First-principles data

| Compound | Case | Functional | Result |
|---|---|---|---|
| aqueous [Ni(C2H7NO)2(H2O)2]²⁺ | octahedral, triplet, ligand bound by 2 alcohol OH and 2 amine N, protonated at coordinated alcohol O ×2; ligand, in any protonation state: ethanolamine | ωB97M-V/SMD//B3LYP-D4 with no outer waters | Wiberg bond order between nickel and the ligand's amine nitrogen 0.24; lowest Wiberg bond order from Ni to the ligand's alcohol OH 0.14; highest Wiberg bond order from Ni to the ligand's alcohol OH 0.15; Ni–O(water) Wiberg bond order 0.15 |
| [Ni(NH2OH)3(H2O)3]2+ (solvent: water) | octahedral, triplet, ligand bound by 3 amine N, protonated at O on N ×3; ligand, in any protonation state: hydroxylamine | ωB97M-V/SMD//B3LYP-D4 with no outer waters | Wiberg bond order between nickel and the ligand's amine nitrogen 0.22; Ni–O(water) Wiberg bond order 0.15 |